First-principles data

| formula | space group | theory | elastic shear modulus [GPa] | E [GPa] |
|---|---|---|---|---|
| tetragonal Mg2In3 intermetallic | P4/m | DFT-r2SCAN | 12 | 34 |
| cubic Nb7Ga intermetallic | Im-3m | DFT-PBE | 49 | 134 |
| monoclinic LiNbB4 (lithium niobium boride) | C2/m | DFT-r2SCAN | 167 | 390 |
| GdTi2B6 | Pmma | DFT-PBE | 192 | 440 |
| cubic CsTlF3 (cesium thallium fluoride) | Fm-3m | DFT-r2SCAN | 12 | 33 |
| Hf3Ni2PtSn3 | Imm2 | DFT-r2SCAN | 80 | 202 |
| Pb3Ta2Sb2O13 | Cm | DFT-r2SCAN | 85 | 212 |
| hexagonal CaInGe (calcium indium germanide) | P63/mmc | DFT-r2SCAN | 29 | 72 |